Calculated properties

When Ge$_{3}$Sn$_{3}$N$_{8}$ (Pm, #6) is calculated with HSE06, the calculated band-gap energy is 2.26 eV.
We ran SevenNet-0+D3(BJ) (machine-learned potential) on Cu2Nb4O11 (C2/m) and found that its mean atomic volume is 14.1 A^3/atom.
When BaSrRu$_{2}$O$_{6}$ (Amm2, #38) is calculated with PBEsol, the E$_{form}$ is -1.78 eV atom⁻¹.
We ran PBEsol on GeTiO4 (P63) (on the lattice of GeSiO4) (remark: doubtful) and found that its electron effective mass m* is 9.18 m0.
When CsCl-type RuTi is calculated with rev-vdW-DF2, the DOS within ~0.2 eV of E$_{F}$ is 0.262 states/eV per atom and the mean carrier speed at the Fermi energy is 7.198 10⁵ m/s.
We ran PBE+U on a 2D form of CoI$_{2}$ and found that its largest single-site spin moment (m$_{max}$) is 2.574 μB.
When Heusler Co$_{2}$MnSi is calculated with PET-OMat-S (machine-learned potential) (remark: without LO-TO splitting), the highest Γ-point phonon frequency is 305 cm⁻¹.
We ran LDA on graphite (C) (P6$_{3}$/mmc, #194) and found that its minimum optical phonon frequency ω$_{min}$ at the Γ point (imaginary modes negative) is 45.63 cm⁻¹.
We ran HSE06 on Sc$_{2}$O$_{3}$ (R-3c, #167) (external pressure of 6 GPa) and found that its calculated min. direct gap is 6.320 eV. As measured, Sc2O3 (cubic, Ia-3) at ambient pressure has a band gap of 6.0 eV.
We ran PBE on Ni$_{2}$TeCS$_{2}$ (P2$_{1}$, #4) and found that its lattice parameter a is 5.351 Å, its length of lattice vector b is 5.941 Å, its cell parameter along the c axis is 6.015 Å, its mass density is 5.594 g/cc, its average nearest-neighbor distance ⟨d$_{NN}$⟩ is 2.025 Å and its lattice parameter β (conventional cell) is 94.42 °.
When FePd3 (P4/mmm) (on the lattice of FeCo3) is calculated with PBEsol, the directionally averaged resistivity–mean free path product is 4.663 10⁻¹⁶ Ω m², the basal-plane ρλ is 4.152 10⁻¹⁶ Ω m² and the c-axis resistivity–mean free path product is 6.189 10⁻¹⁶ Ω m².
When CrFeAlSb (P21) (+1% uniaxial strain along [001]) is calculated with PBE, the lattice parameter a is 4.900 Å, the length of lattice vector b is 5.044 Å, the cell parameter along the c axis is 4.995 Å, the mass density is 6.903 g/cc, the average nearest-neighbor distance ⟨d$_{NN}$⟩ is 2.544 Å and the minimum distance from Cr to its nearest neighbors is 2.604 Å.